First-principles data

a free-standing (001) film of 6 cation layers cut from polar orthorhombic (Pca21) ZrO2, polar axis c, in-plane lattice relaxed, with areas as cut, with 1 × (OH⁻ added on the positive face and H⁺ added on the negative face) per 27 Å² cell by one-shot HSE06 on r²SCAN+rVV10 orbitals and geometries (remark: not checked against measurements) => surface energy (mean of both faces, relative to the crystal and free H2O at 0 K) 1.1 J/m^2, energy measured from the monoclinic (P21/c) bulk and a reservoir of free H2O at 0 K 377.1 meV per cation, energy of the parent bulk crystal relative to the bulk monoclinic (P21/c) phase 62.4 meV per cation
atomic Si adsorbed on Ni/Si-terminated NiSi(111) by rev-vdW-DF2 => sum of net atomic Bader charges over the adsorbate 0.04 e, Δφ on adsorption at 1.16 nm² per adsorbate 0.00 eV, highest harmonic wavenumber of the adsorbate 291 1/cm
the reaction cyclo[C(CHC)CHCCHCHCH]* → cyclo[C(CHC)CCCHCHCH]* + H* on Ru(10-11) by r²SCAN+rVV10//rev-vdW-DF2 (remark: not checked against measurements) => reaction energy E_rxn, non-interacting separate adsorbates -0.26 eV
unsupported 8-cation-layer Hf0.5Zr0.5O2 (001) slab cleaved from the monoclinic P21/c phase, Hf and Zr ordered on alternating planes, unpassivated by HSE06 on r²SCAN+rVV10 geometries (remark: this method missed its lab check; the k-mesh can miss a band edge) => ionization energy from the bulk VBM at the surface with the higher vacuum level 8.46 eV, bulk-referenced ionization potential on the side with the lower vacuum level 8.29 eV